{"formula": "HfZrO4", "sg": "Pc, no. 7", "case": "F-on-O substitution adjacent to an Y-on-Zr substitution, polar orthorhombic phase, Hf and Zr in alternate (001) planes, charge -1, spin 1/2, on the O site with 1 Hf and 2 Zr at a mean 2.11 Å, about C1 symmetry, nucleus: O with 2 Zr at 2.01 to 2.21 Å and 1 Hf at 2.08 Å, 2.21 Å from the atom with the most spin", "xc": "DD-PBE0 on HSE06 geometries", "remark": "this charge is never the stable one", "isotropic ¹⁷O HFCC [MHz]": -4.21, "anisotropic part b of the ¹⁷O hyperfine interaction (A∥ = a_iso + 2b) [MHz]": -3.56, "electric quadrupole interaction constant eQV_zz/h of O-17 [MHz]": 1.74, "spin density integrated over the atom's Voronoi cell [electrons]": 0.054}
{"formula": "monoclinic ZrO2", "sg": "P21/c", "case": "Si on Zr's site next to interstitial O, charge +1, spin 1/2, about C1 symmetry, nucleus: O with 1 O at 1.32 Å and 2 Zr at 2.24 to 2.55 Å, 1.32 Å from the atom with the most spin", "xc": "PBEsol on HSE06 geometries", "isotropic ¹⁷O HFCC [MHz]": -11.8, "anisotropic part b of the ¹⁷O hyperfine interaction (A∥ = a_iso + 2b) [MHz]": -54.2, "electric quadrupole interaction constant eQV_zz/h of O-17 [MHz]": -14.2, "spin density integrated over the atom's Voronoi cell [electrons]": 0.318}
{"formula": "cubic Y2O3", "sg": "Ia-3, no. 206", "case": "Ni-on-Y substitution, charge -1, spin 1, on the Y site with 6 O at a mean 2.28 Å, about S6 symmetry, nucleus: O with 3 Y at 2.22 to 2.29 Å and 1 Ni at 2.24 Å, 2.24 Å from the atom with the most spin, mean of 6 alike", "xc": "r²SCAN on HSE06 geometries", "remark": "in a test radical the isotropic part was over 25% off the all-electron value", "isotropic ¹⁷O HFCC [MHz]": -15.3, "anisotropic part b of the ¹⁷O hyperfine interaction (A∥ = a_iso + 2b) [MHz]": -4.33}
{"formula": "β-Ga2O3", "sg": "C2/m", "case": "Ir on Ga's site, charge +1, spin 1/2, on the Ga site with 6 O at a mean 2.00 Å, about Cs symmetry, nucleus: O with 2 Ga at 1.86 to 1.98 Å and 1 Ir at 1.99 Å, 1.99 Å from the atom with the most spin, mean of 2 alike", "xc": "PBEsol on HSE06 geometries", "isotropic ¹⁷O HFCC [MHz]": -4.99, "anisotropic part b of the ¹⁷O hyperfine interaction (A∥ = a_iso + 2b) [MHz]": -8.98, "electric quadrupole interaction constant eQV_zz/h of O-17 [MHz]": 5.67, "spin density integrated over the atom's Voronoi cell [electrons]": 0.056}
{"formula": "baddeleyite-type HfO2", "case": "Lu-on-Hf substitution adjacent to a Zr-on-Hf substitution, charge 0, spin 1/2, about C1 symmetry, nucleus: O with 2 Hf at 2.00 to 2.09 Å and 1 Lu at 2.14 Å, 2.86 Å from the atom with the most spin", "xc": "r²SCAN on HSE06 geometries", "remark": "in a test radical the isotropic part was over 25% off the all-electron value", "isotropic ¹⁷O HFCC [MHz]": -7.57, "anisotropic part b of the ¹⁷O hyperfine interaction (A∥ = a_iso + 2b) [MHz]": -6.91}
{"formula": "α-quartz SiO2", "sg": "P3221", "case": "S on O's site next to Sn on Si's site, charge +1, spin 1/2, about C1 symmetry, nucleus: O with 1 Si at 1.62 Å and 1 Sn at 1.91 Å, 3.04 Å from the atom with the most spin", "xc": "PBEsol on HSE06 geometries", "isotropic ¹⁷O HFCC [MHz]": -6.28, "anisotropic part b of the ¹⁷O hyperfine interaction (A∥ = a_iso + 2b) [MHz]": -8.44, "electric quadrupole interaction constant eQV_zz/h of O-17 [MHz]": -5.41, "spin density integrated over the atom's Voronoi cell [electrons]": 0.051}
{"formula": "rock-salt MgO", "case": "B-on-Mg substitution adjacent to a Mg vacancy, charge 0, spin 1/2, about Cs symmetry, nucleus: O with 6 Mg at 2.08 to 2.14 Å, 2.93 Å from the atom with the most spin, mean of 2 alike", "xc": "PBEsol on HSE06 geometries", "remark": "HSE06, which gave the structure, may spread the hole too far", "isotropic ¹⁷O HFCC [MHz]": -0.97, "anisotropic part b of the ¹⁷O hyperfine interaction (A∥ = a_iso + 2b) [MHz]": -5.32, "electric quadrupole interaction constant eQV_zz/h of O-17 [MHz]": -0.58, "spin density integrated over the atom's Voronoi cell [electrons]": 0.033}
{"formula": "wurtzite ZnO", "sg": "P6_3mc, no. 186", "case": "Ag-on-Zn substitution adjacent to a N-on-O substitution, charge +2, spin 1, about Cs symmetry, nucleus: O with 1 N at 1.26 Å and 2 Zn at 2.11 Å, 1.26 Å from the atom with the most spin", "xc": "r²SCAN on HSE06 geometries", "remark": "in a test radical the isotropic part was over 25% off the all-electron value", "isotropic ¹⁷O HFCC [MHz]": -34.0, "anisotropic part b of the ¹⁷O hyperfine interaction (A∥ = a_iso + 2b) [MHz]": 21.1}
{"formula": "α-Al2O3", "sg": "R-3c", "case": "C on O's site next to Ca on Al's site, charge 0, spin 1/2, about C1 symmetry, nucleus: O with 1 C at 1.51 Å and 3 Al at 1.86 to 2.20 Å, 1.51 Å from the atom with the most spin", "xc": "HSE06", "remark": "this charge is never the stable one", "isotropic ¹⁷O HFCC [MHz]": -7.22, "anisotropic part b of the ¹⁷O hyperfine interaction (A∥ = a_iso + 2b) [MHz]": -10.6, "electric quadrupole interaction constant eQV_zz/h of O-17 [MHz]": -9.07, "EFG asymmetry parameter η": 0.79, "spin density integrated over the atom's Voronoi cell [electrons]": 0.053, "spin-up minus spin-down s occupation in the atom's PAW sphere [electrons]": 0.001}
{"formula": "tetragonal rutile SnO2", "case": "Bi-on-Sn substitution, charge 0, spin 1/2, about D2h symmetry, nucleus: O with 2 Sn at 2.04 Å and 1 Bi at 2.16 Å, 2.16 Å from the atom with the most spin, mean of 2 alike", "xc": "r²SCAN on HSE06 geometries", "remark": "in a test radical the isotropic part was over 25% off the all-electron value", "isotropic ¹⁷O HFCC [MHz]": -83.1, "anisotropic part b of the ¹⁷O hyperfine interaction (A∥ = a_iso + 2b) [MHz]": -14.0}
{"formula": "antiferrodistortive SrTiO3", "case": "Na-on-Sr substitution adjacent to a Sc-on-Ti substitution, charge -1, spin 1/2, about C1 symmetry, nucleus: O with 2 Ti at 2.05 to 2.07 Å, 1 Na at 2.74 Å and 2 Sr at 2.74 to 2.81 Å, with the most spin", "xc": "r²SCAN on HSE06 geometries", "remark": "this charge is never the stable one; some of the distortion may be the host's own; in a test radical the isotropic part was over 25% off the all-electron value", "isotropic ¹⁷O HFCC [MHz]": -70.5, "anisotropic part b of the ¹⁷O hyperfine interaction (A∥ = a_iso + 2b) [MHz]": -89.7}
{"formula": "HfSiO4", "sg": "I41/amd", "case": "Sb on Hf's site, charge -2, spin 1/2, about D2d symmetry, nucleus: O with 1 Si at 1.61 Å, 1 Hf at 2.13 Å and 1 Sb at 2.25 Å, 2.25 Å from the atom with the most spin, mean of 4 alike", "xc": "r²SCAN on HSE06 geometries", "remark": "this charge is never the stable one; in a test radical the isotropic part was over 25% off the all-electron value", "isotropic ¹⁷O HFCC [MHz]": -8.38, "anisotropic part b of the ¹⁷O hyperfine interaction (A∥ = a_iso + 2b) [MHz]": -1.03}
{"formula": "hexagonal La2O3", "sg": "P-3m1", "case": "Y on La's site next to interstitial O, charge -1, spin 1/2, about Cs symmetry, nucleus: O with 4 La at 2.28 to 2.44 Å and 1 O at 2.51 Å, 2.51 Å from the atom with the most spin", "xc": "r²SCAN on HSE06 geometries", "remark": "this charge is never the stable one; in a test radical the isotropic part was over 25% off the all-electron value", "isotropic ¹⁷O HFCC [MHz]": -7.84, "anisotropic part b of the ¹⁷O hyperfine interaction (A∥ = a_iso + 2b) [MHz]": -5.22}
{"formula": "anatase TiO2", "sg": "I4_1/amd, no. 141", "case": "Co-on-Ti substitution, charge -1, spin 2, about Cs symmetry, nucleus: O with 2 Ti at 1.92 to 1.93 Å and 1 Co at 1.96 Å, 1.96 Å from the atom with the most spin", "xc": "r²SCAN on HSE06 geometries", "remark": "in a test radical the isotropic part was over 25% off the all-electron value", "isotropic ¹⁷O HFCC [MHz]": -17.2, "anisotropic part b of the ¹⁷O hyperfine interaction (A∥ = a_iso + 2b) [MHz]": -3.92}
{"formula": "rutile GeO2", "sg": "P42/mnm", "case": "Zn on Ge's site, charge 0, spin 1, about Cs symmetry, nucleus: O with 2 Ge at 1.81 to 1.83 Å and 1 Zn at 1.95 Å, 4.04 Å from the atom with the most spin", "xc": "r²SCAN on HSE06 geometries", "remark": "in a test radical the isotropic part was over 25% off the all-electron value", "isotropic ¹⁷O HFCC [MHz]": -12.7, "anisotropic part b of the ¹⁷O hyperfine interaction (A∥ = a_iso + 2b) [MHz]": -7.91}
{"formula": "zircon (ZrSiO4)", "case": "N-on-O substitution adjacent to an Y-on-Zr substitution, charge 0, spin 1, about Cs symmetry, nucleus: O with 1 Si at 1.60 Å and 2 Zr at 2.14 to 2.28 Å, 2.7 Å from the atom with the most spin, mean of 2 alike", "xc": "PBEsol on HSE06 geometries", "isotropic ¹⁷O HFCC [MHz]": -1.04, "anisotropic part b of the ¹⁷O hyperfine interaction (A∥ = a_iso + 2b) [MHz]": -3.79, "spin density integrated over the atom's Voronoi cell [electrons]": 0.045}